According to r²SCAN, Ta4CN3 (Pm-3m) has a plasma frequency of 9.66 eV, an RMS Fermi velocity of 9.87 ×10⁵ m/s and a ρ0λ product of 5.41 ×10⁻¹⁶ Ω m². According to r2SCAN+U+rVV10, K3Na3MnBr8 (R-3m) has an energy offset ΔE to the next same-spin valence band of 0.01 eV. At the r²SCAN level, TaPdGa (I4mm) shows a ħω_p (intraband, unscreened) of 4.45 eV, a minimum principal-axis bare plasma energy ħω_p,min of 3.89 eV, a lowest plasmon excitation energy of 17.32 eV, an interband absorption onset energy of 0.46 eV, a solar absorptivity of the opaque material of 45 % and a T_vis of a 10 nm film of 21 %. According to r2SCAN+U, Sr6MgW4O18 (P1) has an energy above hull (E_hull) of 126 meV/atom and a ρ_calc of 6.29 g/cm^3. At the r2SCAN+U level, RbBaMnO4 (Pnma) shows a conduction-band effective mass along b of 1.6 m₀, a me*[001] of 8.3 m₀ and an electron effective mass along a of 24 m₀. According to r²SCAN, Ba3Ga2Al2 (Immm) has a theoretical VBM–CBM gap of 0.00 eV. According to r²SCAN, Ti3BO (Cmcm) has a V/N of 11.5 Å^3/atom. At the r²SCAN level, TaCu4Au5 (P4/mmm) shows a plasma frequency of 6.18 eV, an RMS Fermi velocity of 7.78 ×10⁵ m/s, a ρ0λ product of 10.6 ×10⁻¹⁶ Ω m², a minimum unscreened plasma frequency of 5.00 eV, a max. plasma freq. of 6.70 eV and a figure of merit ρλ along the optimal transport axis of 8.95 ×10⁻¹⁶ Ω m². According to r²SCAN, NiCu3 (Pmmn) has a volume-normalized absorption cross section of a small nanosphere in water (400–700 nm) of 18 μm²/μm³ and a volume-normalized absorption cross section of a small nanosphere in water (700–1350 nm) of 4.6 μm²/μm³. At the r2SCAN+rVV10 level, C8H12FNO4S (P-1) shows a n(N 2p) per atom summed over filled states of 3.3, a VBM-referenced center of mass of the occupied N 2p partial DOS of -4.73 eV, a n(S 3p) per atom summed over filled states of 1.4, a VBM-referenced center of mass of the occupied S 3p partial DOS of -7.53 eV, a n(F 2p) per atom summed over filled states of 5.3 and a VBM-referenced center of mass of the occupied F 2p partial DOS of -6.39 eV. According to r2SCAN+rVV10, La6PtS5 (C2/m) has a plasma frequency of 1.87 eV, an RMS Fermi velocity of 2.91 ×10⁵ m/s, a ρ0λ product of 43.1 ×10⁻¹⁶ Ω m², a minimum unscreened plasma frequency of 1.74 eV, a max. plasma freq. of 2.03 eV and a figure of merit ρλ along the optimal transport axis of 37.0 ×10⁻¹⁶ Ω m². At the r²SCAN level, Y6Co2Ge (Immm) shows a n(Y 4d) per atom summed over filled states of 2.1, a barycentre of the filled part of the Y 4d band referenced to the Fermi energy of -1.52 eV, a n(Co 3d) per atom summed over filled states of 7.9, a barycentre of the filled part of the Co 3d band referenced to the Fermi energy of -1.75 eV, a n(Ge 4s) per atom summed over filled states of 1.4 and a barycentre of the filled part of the Ge 4s band referenced to the Fermi energy of -8.48 eV. At the r²SCAN level, Na2SrCdF6 (P2_1/c) shows a minimum cadmium–fluorine bond distance d_min of 2.19 Å, a minimum sodium–fluorine bond distance d_min of 2.22 Å and a minimum strontium–fluorine bond distance d_min of 2.35 Å. At the r2SCAN+rVV10 level, KAs2F7 (P21/c) shows a ⟨V_Bader⟩(K) of 18.1 Å³, a ⟨V_Bader⟩(As) of 14.7 Å³ and a ⟨V_Bader⟩(F) of 15.0 Å³. At the r2SCAN+rVV10 level, La4GeSe3 (I4/mmm) shows a shear modulus μ of 40.2 GPa, a Young's modulus of elasticity of 101 GPa, a Poisson ratio of 0.26, a ρ_calc of 6.24 g/cm^3, an inverse volume compressibility of 71.0 GPa and a universal elastic anisotropy index of 1.7. According to r²SCAN, Ba3InGa (C2/m) has a magnetic moment of 0.03 μ_B/atom. According to r²SCAN, TlBa4Bi3O12 (C2/m) has a plasma frequency of 1.68 eV, an RMS Fermi velocity of 4.58 ×10⁵ m/s, a ρ0λ product of 90.1 ×10⁻¹⁶ Ω m², a minimum unscreened plasma frequency of 1.58 eV, a max. plasma freq. of 1.80 eV and a figure of merit ρλ along the optimal transport axis of 67.8 ×10⁻¹⁶ Ω m². According to r²SCAN, Sr3Cu4Al4 (I-43m) has a ⟨V_Bader⟩(Sr) of 20.5 Å³, a ⟨V_Bader⟩(Cu) of 29.2 Å³ and a ⟨V_Bader⟩(Al) of 14.9 Å³. According to r²SCAN, Ca2IrCu2 (C2/c) has a volume-normalized absorption cross section of a small nanosphere in water (400–700 nm) of 20 μm²/μm³ and a volume-normalized absorption cross section of a small nanosphere in water (700–1350 nm) of 6.3 μm²/μm³. According to r2SCAN+U, K2Pu3O8(SeO3)2 (P-1) has a size of the spin moment per plutonium atom with spin-orbit interaction included of 1.55 Bohr magnetons and a total spin magnetic moment with spin-orbit coupling of 5.60 μB per formula unit. According to r²SCAN, Ca2IrIn3 (P6_3/mmc) has a real part of the relative permittivity at 633 nm of 0.81 and an absorptive part ε2 of the complex permittivity for 633 nm light of 23. According to r2SCAN+rVV10, Sr2UNpS6 (P2_1/c) has a ΔEf of -2.08 eV per atom. At the r²SCAN level, PdCuAuGa (Pmmm) shows a ħω_p (intraband, unscreened) of 6.88 eV, a minimum principal-axis bare plasma energy ħω_p,min of 6.44 eV, a −Re(ε)/Im(ε) at a wavelength of 633 nm of 0.33, a solar absorptivity of the opaque material of 34 %, a T_vis of a 10 nm film of 30 % and an energy width ΔE of the hyperbolic window of 0.00 eV. At the GW (G₀W₀@HSE06) level, HfRuIrGa (F-43m) shows a theoretical VBM–CBM gap of 0.00 eV.